DFT results

Calculations on rhombohedral AgPd2Se3Te3 (R3) with LDA yield a theoretical band-gap energy of 0.00 eV.
Calculations on cubic COs6Sc2 (Fm-3m) with LDA yield a total magnetic moment per atom of 0.00 μB/atom.
With DD-RSH-CAM with spin-orbit coupling, we obtain for monoclinic AgCl5Li4 (C2/m) a theoretical band-gap energy of 7.22 eV.
Calculations on rhombohedral Ca3P4Y5 (R-3m) with r2SCAN yield a formation energy with respect to competing phases of 28 meV per atom and a density of states at the Fermi energy of 0.49 per eV per atom.
With r2SCAN, we obtain for monoclinic AsBaHO3 (P21/m) an average volume per atom of 15.0 Å³ per atom.
Calculations on trigonal CuLuSeTe (P3m1) with r2SCAN yield an average volume per atom of 25.0 Å³ per atom.
Calculations on rhombohedral N2SrTh (R-3m) with DD-r²SCANH with spin-orbit coupling yield a minimum direct energy gap less the fundamental gap with the dielectric-dependent hybrid DD-r²SCANH of 0.00 eV.
With r2SCAN, we obtain for orthorhombic PSiTc (Cmc21) a mass per unit volume of 6.08 g/cm3, an E_coh per atom of 5.22 eV atom⁻¹ and a density of states at the Fermi energy of 0.073 per eV per atom.